compound, space group, system, theory, remark, result
4H-SiC, P63mc, "Gd on Si's site, 4H polytype, quasi-cubic (k) Si site, charge -1, no free-carrier scattering, averaged over directions", HSE06 (partly with r2SCAN force constants) + T-matrix and Boltzmann transport, "the same calculation in r2SCAN missed its lab check on dopants that give free carriers; the defect's scattering is probably a little low; from a small supercell, whose images affect the defect strongly", critical defect concentration for a 10% drop in κL at room temperature 1.5e+18 per cm³; critical defect concentration for a 50% drop in κL at room temperature 2.8e+19 per cm³
wurtzite ZnO, P63mc, "Zr on Zn's site, charge +2, no free-carrier scattering, averaged over directions", r2SCAN + T-matrix and Boltzmann transport, this method missed its lab check on dopants that give free carriers; the defect's scattering is probably a little low; the change in the bonds probably reaches beyond the atoms calculated, critical defect concentration for a 10% drop in κL at room temperature 8.9e+18 per cm³; critical defect concentration for a 50% drop in κL at room temperature 1.9e+20 per cm³
indium gallium zinc oxide, R3m, "substitutional Ti on the Ga site, ordered structure, charge state +1, phonon-carrier scattering neglected, directionally averaged", PBEsol (partly with r2SCAN force constants) + T-matrix and Boltzmann transport, "the same calculation in r2SCAN missed its lab check on dopants that give free carriers; the defect's scattering is probably a little low; the real, disordered material conducts heat much less well", critical defect concentration for a 10% drop in κL at room temperature 4e+20 per cm³
aluminum nitride, -, "substitutional H on the N site, charge state +2, free-carrier scattering neglected, directionally averaged", r2SCAN + T-matrix and Boltzmann transport, this method missed its lab check on dopants that give free carriers; the defect's scattering is probably a little low, critical defect concentration for a 10% drop in κL at room temperature 5.6e+18 per cm³; critical defect concentration for a 50% drop in κL at room temperature 8.8e+19 per cm³
alpha-alumina, -, "substitutional Re on the Al site, charge state +1, 3 unpaired electrons, free-carrier scattering neglected, directionally averaged", HSE06 (partly with r2SCAN force constants) + T-matrix and Boltzmann transport, the same calculation in r2SCAN missed its lab check on dopants that give free carriers; the defect's scattering is probably a little low; leaves out scattering by the defect's spin or reorientation; may not be converged in the phonon mesh, critical defect concentration for a 10% drop in κL at room temperature 1.4e+19 per cm³; critical defect concentration for a 50% drop in κL at room temperature 2.6e+20 per cm³
gallium phosphide, -, "vacancy on the P sublattice, defect charge +3, carrier-phonon scattering not included", HSE06 (partly with r2SCAN force constants) + T-matrix and Boltzmann transport, the same calculation in r2SCAN missed its lab check on dopants that give free carriers; the defect's scattering is probably a little low; a lower structure may have been missed; this charge state may not be the stable one, critical defect concentration for a 10% drop in κL at room temperature 1.1e+18 per cm³; critical defect concentration for a 50% drop in κL at room temperature 1.6e+19 per cm³
β-gallium oxide, -, "substitutional W on the Ga site, Ga_oct site, charge state +3, scattering by free carriers not included, isotropic average", r2SCAN + T-matrix and Boltzmann transport, this method missed its lab check on dopants that give free carriers; the defect's scattering is probably a little low; the change in the bonds probably reaches beyond the atoms calculated, critical defect concentration for a 10% drop in κL at room temperature 9.4e+18 per cm³; critical defect concentration for a 50% drop in κL at room temperature 1.6e+20 per cm³
zinc-blende GaAs, F-43m, "Be on Ga's site, charge -1, no free-carrier scattering", HSE06 (partly with r2SCAN force constants) + T-matrix and Boltzmann transport, the same calculation in r2SCAN missed its lab check on dopants that give free carriers; the defect's scattering is probably a little low, critical defect concentration for a 10% drop in κL at room temperature 3.1e+19 per cm³; critical defect concentration for a 50% drop in κL at room temperature 5.4e+20 per cm³
magnesium oxide, -, "substitutional Sb on the Mg site, defect charge +1, carrier-phonon scattering not included", HSE06 (partly with r2SCAN force constants) + T-matrix and Boltzmann transport, the same calculation in r2SCAN missed its lab check on dopants that give free carriers; the defect's scattering is probably a little low, critical defect concentration for a 10% drop in κL at room temperature 1.6e+19 per cm³; critical defect concentration for a 50% drop in κL at room temperature 2.4e+20 per cm³
zinc-blende BP, F-43m, "Mo on B's site, charge +1, 2 unpaired electrons, no free-carrier scattering", HSE06 (partly with r2SCAN force constants) + T-matrix and Boltzmann transport, "the same calculation in r2SCAN missed its lab check on dopants that give free carriers; leaves out scattering by the defect's spin or reorientation; from a small supercell, whose images affect the defect strongly", critical defect concentration for a 10% drop in κL at room temperature 1.4e+18 per cm³; critical defect concentration for a 50% drop in κL at room temperature 2.2e+19 per cm³
c-boron nitride, -, "P at an interstitial site, defect charge +3, carrier-phonon scattering not included", r2SCAN + T-matrix and Boltzmann transport, this method missed its lab check on dopants that give free carriers; the defect's scattering is probably a little low, critical defect concentration for a 10% drop in κL at room temperature 2.9e+18 per cm³; critical defect concentration for a 50% drop in κL at room temperature 4.1e+19 per cm³
bixbyite In2O3, Ia-3, "C on In's site, C2-symmetric In site, charge +1, C relaxed off the site, like an interstitial beside a vacancy, no free-carrier scattering", r2SCAN + T-matrix and Boltzmann transport, "this method missed its lab check on dopants that give free carriers; the defect's scattering is probably a little low; rough, as an atom is too loosely held to be harmonic", critical defect concentration for a 10% drop in κL at room temperature 1.6e+19 per cm³; critical defect concentration for a 50% drop in κL at room temperature 2.8e+20 per cm³
C, Fd-3m, "interstitial Zn, charge +2, no free-carrier scattering", r2SCAN + T-matrix and Boltzmann transport, this method missed its lab check on dopants that give free carriers; may not be converged in the phonon mesh, critical defect concentration for a 10% drop in κL at room temperature 9e+17 per cm³; critical defect concentration for a 50% drop in κL at room temperature 1e+19 per cm³
diamond-cubic Ge, Fd-3m, "Sb on Ge's site, charge +1, no free-carrier scattering", HSE06 (partly with r2SCAN force constants) + T-matrix and Boltzmann transport, the same calculation in r2SCAN missed its lab check on dopants that give free carriers, critical defect concentration for a 10% drop in κL at room temperature 4.4e+19 per cm³; critical defect concentration for a 50% drop in κL at room temperature 9.2e+20 per cm³
zinc-blende Ge0.5Si0.5, -, "substitutional In on the Si site, ordered approximant, net defect charge -1 e, e-ph scattering omitted", HSE06 (partly with r2SCAN force constants) + T-matrix and Boltzmann transport, "the same calculation in r2SCAN missed its lab check on dopants that give free carriers; the real, disordered material conducts heat much less well", critical defect concentration for a 10% drop in κL at room temperature 1.5e+18 per cm³; critical defect concentration for a 50% drop in κL at room temperature 4.3e+19 per cm³
B3 aluminum phosphide, -, "substitutional Cl on the P site, defect charge +2, carrier-phonon scattering not included", PBEsol (partly with r2SCAN force constants) + T-matrix and Boltzmann transport, the same calculation in r2SCAN missed its lab check on dopants that give free carriers; the defect's scattering is probably a little low, critical defect concentration for a 10% drop in κL at room temperature 5.5e+18 per cm³; critical defect concentration for a 50% drop in κL at room temperature 1.2e+20 per cm³